Calculated properties

Crystal & Case & Theory & Remark & Dopant segregation energy ΔE_seg from the middle of the film (negative when favoured) [eV per N] \\
\hline
unsupported (001) nanosheet comprising 6 cationic layers of orthorhombic Pca21-Hf0.5Zr0.5O2 & polar axis c, Hf and Zr in alternate planes, 1×2 cell, with 2 × (OH⁻ added on the positive face and H⁺ added on the negative face), doped with 1 N for O and 1 F for O per 53 Å² cell, dopants in the outermost cation layer at the polarization's positive face & one-shot HSE06 on r2SCAN+rVV10 orbitals and geometries & the same calculation in r2SCAN+rVV10 missed its lab check; includes a lasting rearrangement of the host & -1.532 \\